superlattice of alternating (001) layers of rock-salt MgO and BeO, 4 and 2 cation planes in turn, stress-free, space group Pmn21, pseudocubic axes a ≤ b, single domain at 0 K and fixed strain
functional: LDA
remark: not checked against measurements; the rock-salt cell is probably only metastable; r2SCAN+rVV10 misses the rise in permittivity seen in real (Be,Mg)O films
lowest principal static permittivity: 10.1
middle principal static permittivity: 10.5
highest principal static permittivity: 11.3

CNC(CH3)NC* → CNC(CH2)NC* + H* on Ru(0001)
functional: optB88-vdW//rev-vdW-DF2
remark: not checked against measurements
reaction energy (each species adsorbed separately): 0.24 eV

bixbyite indium oxide (Ia$\bar{3}$), oxygen self-interstitial, total magnetic moment 0 μB for q = +2 and 1 μB for q = +1, metastable configuration at q = +2
functional: HSE06
remark: one vibration describes it poorly; such barriers missed their lab check, and real ones can be far lower
classical capture barrier from the configuration-coordinate curves (electron capture at charge +2): 0.43 eV

monoclinic (P21/c) Hf0.5Zr0.5O2 with Lu on 12.5% of the cation sites and Ta on 12.5% of the cation sites, stress-free, one quasi-random Hf12Zr12Lu4Ta4O64 cell
functional: LDA
remark: not checked against measurements
energy relative to the polar Pca21 phase: -35.3 meV per formula unit

InGaZnO$_4$ with an amorphous structure, H atom (neighbours In at 1.81 Å (which has 4 O), In at 1.98 Å (3 O); nearest O at 2.94 and 3.11 Å) at an O vacancy holding one H (charge 0; as H on metal; the missing O was bonded to 2 In and 1 Zn; nearest metals In at 1.9 Å, In at 2.2 Å, Zn at 2.4 Å, Ga at 3.4 Å and Ga at 3.6 Å)
functional: LAK on r2SCAN geometries
remark: a learned potential made the glass; it may ionize in a larger cell; this form is never the stable one in HSE06
net s spin on the atom (in its PAW sphere): 0.007 electrons

the second transition state in the aqueous cleavage of the Si-O bond of SiF3-OB(OH)3⁻ (a cluster model of borosilicate glass) by HF with H3O⁺, 3 further explicit waters, etchant at 1 mol/L, its parts already together, associative path; at this point: H transfer
functional: B3LYP-D4/C-PCM
Si-O distance (bond to the leaving group): 1.685 Å
magnitude of the imaginary frequency: 608 cm-1

H:GaP(001)-2×2, reaction Zn(CH3)2(g) + H* → ZnCH3* + CH4(g) (exchange with a surface group; the molecule's C atom bonds to the surface group's H atom, and the rest of the molecule stays on the surface) at a surface P atom, one H atom per surface dimer, 1.18 nm² supercell
functional: HSE06-D3(BJ)//r2SCAN+rVV10
remark: not checked against measurements
adsorption energy before reaction (negative if bound): -0.63 eV
reaction energy (from the separated reactants to the separated products): -1.27 eV
reaction energy (from the separated reactants to the adsorbed products, before desorption): -1.45 eV
desorption energy of the gaseous product: 0.18 eV

amorphous mixed oxide of indium, gallium and zinc in the atomic proportions 1:3:2, O atom (bonded to 1 In, 2 Ga and 1 Zn at 1.86 to 2.20 Å), quenched structure 2, no defects
functional: LAK on r2SCAN geometries
remark: such values missed their lab check; a learned potential made the glass
quadrupole coupling C_Q of ¹⁷O: -3.09 MHz